{"formula": "HfZrO4", "sg": "Pc", "case": "aluminum substitutional on zirconium neighboring an aluminum substitutional on hafnium, polar orthorhombic phase, Hf and Zr in alternate (001) planes, charge -1, spin 1/2, about C1 symmetry, nucleus: Al with 6 O at 1.90 to 2.16 Å, part of the defect, 4.28 Å from the atom with the most spin", "xc": "HSE06 hybrid DFT", "remark": "this charge is never the stable one; the isotropic part lacks core polarization", "isotropic component of the aluminum-27 hyperfine interaction [MHz]": -0.10, "axial part b of the aluminum-27 hyperfine interaction (A∥ = A_iso + 2b) [MHz]": 0.22}
{"formula": "amorphous Si3N4 with 4.3 NH2 and 4.3 NH per nm²", "case": "band of the bend of NH bonded to two Si (one mode per cell) at the reacting site before the step N-H* + SiMe3(NMe2) → N-SiMe3* + HNMe2, 1.2 nm² cell", "xc": "GGA-PBEsol", "remark": "such values missed their lab check in r2SCAN+rVV10; one small patch, and a learned potential made the glass", "band position (harmonic approximation) [cm⁻¹]": 951}